Calculated properties

formula & symmetry & method & E$_{form}$ [eV atom⁻¹] \\
\hline
Zn2AgGa & P4/mmm & PET-OMat-S (machine-learned potential) & 0.0 \\